DFT results

Q: What does r2SCAN+rVV10 give for MgZnO₂ (Pna2₁, orthorhombic) (remark: doubtful: it includes the strain energy of another functional's geometry)?
A: The heat of formation is -2.3 eV atom⁻¹.